Computed values

* amorphous InGaZnO4, O atom (neighbours Ga at 1.84 Å (which has 4 O), Zn at 1.99 Å (4 O), In at 2.16 Å (5 O); 2.35 Å from the defect) at an O vacancy holding one H (charge +1; as H on metal; the missing O was bonded to 1 In, 1 Ga and 2 Zn; nearest metals Zn at 2.1 Å, Ga at 2.1 Å, In at 2.1 Å, Zn at 2.3 Å and Zn at 3.3 Å): r²SCAN (remark: not checked against measurements; a learned potential made the glass; without the cell's charged background, about 0.2 eV higher per unit of positive charge; with the core hole its sign may differ) initial-state O 1s binding energy relative to the average for oxygen in the defect-free film 0.20 eV, defect-induced initial-state shift in the O 1s binding energy of the same atom 0.39 eV